First-principles data

CdClIO₂Pb₂ (Cm) / optPBE-vdW / energy of mixing from Pb2CdO2Cl2 and Pb2CdO2I2 in the C2/m structure: 10.37 meV/atom
CSi (P4₂/mnm), (001) plane strained biaxially by -0.8% / r2SCANh / calculated smallest direct gap: 3.722 eV [experiment: unstrained CSi (3C, F-43m): smallest direct gap = 6.0 eV (298 K)]
SSeTe₂Zr₂ (R3m) / rVV10 (remark: doubtful: the gap is so narrow that the bands may be inverted) / electron effective mass: 0.92 m_e
BrCCa₂IN₂ (Cm) / r2SCAN / volume: 23.9 Å³/atom
zinc hafnium nitride ZnHfN₂ (I-42d) / r2SCAN / formation energy: -1.09 eV/atom
C₂Co₄CuFeSc₂ (I4/mmm), under 4 GPa pressure / HSE06 / lowest optical phonon at the zone centre (negative if imaginary): 86.34 cm⁻¹
ordered GeS₀.₅Te₁.₅ (Cm) / r2SCAN+D3(BJ) / lattice constant a: 11.57 Å / lattice constant b: 6.392 Å / lattice constant c: 6.647 Å / density: 4.596 g/cm³ / mean distance to the nearest neighbour: 2.424 Å / β of the conventional cell: 124.6 °
Co3NiSi8 (Pm-3m) / HSE06 / density of states within about 0.4 eV of the Fermi level: 0.250 states/eV per atom
N₂OTi₆ (P-31m) / r2SCAN / lattice constant a: 5.168 Å / lattice constant c: 4.767 Å / density: 4.988 g/cm³ / mean distance to the nearest neighbour: 2.097 Å
VNi2Si3 (P-4m2) / LDA (remark: doubtful: it includes the strain energy of another functional's geometry) / formation energy: -0.40 eV/atom
hafnium germanide HfGe₂ (Cmcm), (001) plane strained biaxially by +0.75% / r2SCAN / lowest optical phonon at the zone centre (negative if imaginary): 74.31 cm⁻¹
Sc-Co-Ni-Zn compound Sc₆CoNi₃Zn₂ (I4mm) / MACE-MPA-0 (machine-learned potential) / volume: 16.7 Å³/atom